DFT results

low-density a-InGaZnO$_{4}$ (ρ = 5.24 g/cm³), O atom (neighbours Ga at 1.83 Å (which has 4 O), Ga at 1.89 Å (4 O), Zn at 1.94 Å (4 O)), no defects, quench #4
functional: HSE06 ΔSCF on r2SCAN geometries
remark: not checked against measurements; a learned potential made the glass
core-level O 1s binding-energy shift (relative to its element's mean in the defect-free film): 0.07 eV